Calculations on Sc4ZrN5 in I4/m (+0.5% biaxial strain in the (100) plane) with r2SCAN yield a volume per atom of 11.6 A^3/atom.